First-principles data

We ran r2SCAN+rVV10 on the reaction [C6H6N]* + Si(NCO)4 → NCO* + [C6H6N]Si(NCO)3 at a full inhibitor layer of aniline (bound by aniline → C6H6N* + ½ H2; 5.4 per nm²), less one molecule per cell, on bare Cu(111) (1.48 nm² cell) (remark: an inhibitor lifts off the surface, over an unknown barrier; an unconfirmed saddle; its electronic state is in doubt) and found that its Bader partial charge on the reacting Cu atom in the transition-state structure is -0.03 e and its Bader partial charge on the reacting Si atom in the transition-state structure is 3.29 e.
We ran transition-state theory on HSE06-D3(BJ)//r2SCAN+rVV10 on the reaction OMe* + HfCl4 → Cl* + HfCl3(OMe) on (101)-oriented α-cristobalite SiO$_{2}$ capped with 4.9 OCH$_{3}$ per nm² of surface (1.63 nm² cell, gas at 10 Pa) (remark: r2SCAN+rVV10 missed its lab check on sticking probabilities) and found that its E$_{a}$(from adsorbed state, 250 °C) in the Arrhenius rate law is 1.40 eV, its log k (base 10, k in s⁻¹) for the surface reaction from the adsorbed state at 250 °C is -2.1, its log10(k$_{rev}$/s⁻¹) at 250 °C is 8.4 and its log10 of the fraction of impinging molecules that react at 250 °C is -10.1.
When the reaction C6H5* + H2 → C6H6 + H* at a full inhibitor layer of C6H6 (bound by C6H6 → C6H5* + ½ H2; 2.7 per nm²) on bare tungsten(110) (1.48 nm² cell, gas at 10 Pa) is calculated with transition-state theory on optB88-vdW//r2SCAN+rVV10 (remark: r2SCAN+rVV10 missed its lab check on layers' densities and losses; a lower path may exist; the saddle may be that of another motion), the E$_{a}$(from adsorbed state, 250 °C) in the Arrhenius rate law is 0.57 eV, the log k (base 10, k in s⁻¹) for the surface reaction from the adsorbed state at 250 °C is 5.7, the log10(k$_{rev}$/s⁻¹) at 250 °C is 1.0 and the log10 of the fraction of impinging molecules that react at 250 °C is -9.8.
We ran transition-state theory on optB88-vdW//r2SCAN+rVV10 on the reaction CCTBA → Co2(CO)6* + C6H10* (CCTBA = dicobalt hexacarbonyl tert-butylacetylene) at a full inhibitor layer of butanethiol (bound by BuSH → C4H9S* + ½ H2; 5.6 per nm²), less one molecule per cell, on TiN(100) (clean surface) (1.78 nm² cell, gas at 10 Pa) (remark: not checked against measurements; a surface atom is drawn up, over an unknown barrier; from a constrained structure, not a true saddle; its electronic state is in doubt; the final products' energy is unknown; the inhibitors move aside, over an unknown barrier; the reference layer relaxed to a lower form; with estimated vibrations) and found that its lg(r$_{net}$ / s⁻¹) per site, competing pathways excluded, T = 150 °C is -73.3, its lg(r$_{net}$ / s⁻¹) per site, competing pathways excluded, T = 250 °C is -59.7 and its lg(r$_{net}$ / s⁻¹) per site, competing pathways excluded, T = 350 °C is -50.5.